DFT results

With HSE06, we obtain for HfZr₄Ag intermetallic (P4/mmm) an average DOS within approximately ±0.2 eV of the Fermi level of 0.874 states/eV per atom.

Calculations on Cr3Si-type Nb₃Rh (under biaxial strain of +0.75% in the (001) plane) with WC yield an average DOS within approximately ±0.2 eV of the Fermi level of 0.791 states/eV per atom.

With r2SCAN+SOC, we obtain for In₂Ga₃AsBi₄ (R3m) an average DOS within approximately ±0.2 eV of the Fermi level of 0.111 states/eV per atom.

Calculations on CsCl-type VRu (uniaxially strained by +3% along [111]) with GW (G₀W₀@PBEsol) yield an average DOS within approximately ±0.2 eV of the Fermi level of 1.729 states/eV per atom and a ⟨v_F⟩ of 2.593 10⁵ m/s.